Simulation summary

Compound & Case & Method & Remark & Transition-state energy (relative to the separated reactants) [eV] & Activation barrier (from the adsorbed state) [eV] \\
\hline
dehydrated surface of amorphous SiO$_2$ bearing strained, exposed Si centers and 1.4 free OH groups per square nanometer & reaction MoO2Cl2 → MoO2Cl2* (in which the surface's O-Si bond parts) at a full inhibitor layer of aniline (bound by aniline → C6H6N* + H*; 1.4 per nm²), less one molecule per cell,, 1.45 nm² cell & r2SCAN+rVV10 & not checked against measurements; an unconfirmed saddle; one patch of a glass that a learned potential made; the slab has a lower form & -0.49 & 0.36 \\